According to DFT-PBE, InGaSeTe in P-6m2 (at 4 GPa) has a calculated energy band gap of 0.00 eV.
As measured, SnSe (orthorhombic distorted rocksalt) has a band gap of 0.9 eV. According to GW (G0W0@PBE), SnSe in P6_3mc has a calculated energy band gap of 0.89 eV.
According to DFT-PBEsol, TaWN2 in P-6m2 (-2.25% biaxial strain in the (10-10) plane) has a calculated energy band gap of 0.00 eV.
At the DFT-HSE06 level, a sheet of HfSeTe shows a calculated energy band gap of 0.18 eV.
At the DFT-PBE level, CSiO4 in P2_1 shows a calculated energy band gap of 5.82 eV.
According to DFT-PBEsol, ordered Sc0.5In0.25Ga0.25N in Pmmm has a calculated energy band gap of 0.29 eV.
At the DFT (LDA) level, Hf5ZrN6 in P2/m (+1% strain along the [010] axis, no transverse cell relaxation) shows a calculated energy band gap of 0.00 eV.
Experimentally, unstrained TiO2 (rutile, P42/mnm) has a band gap of 3.0 eV (bulk). According to SCAN, TiO2 in I4_1/amd (fixed HfO2 cell) has a calculated energy band gap of 2.28 eV.
At the DFT-HSE06 level, PbCdSe2 in Cm shows a calculated energy band gap of 1.13 eV.
At the GLLB-SC level, ordered In0.5Ga0.5Se in P3m1 (+1.5% equibiaxial strain in (0001)) shows a calculated energy band gap of 0.83 eV.
According to DFT-PBE, ordered Sn0.25Si0.75O2 in Fmm2 has a calculated energy band gap of 3.56 eV.
At the LAK level, MoNbCo6 in P4/mmm shows a calculated energy band gap of 0.00 eV.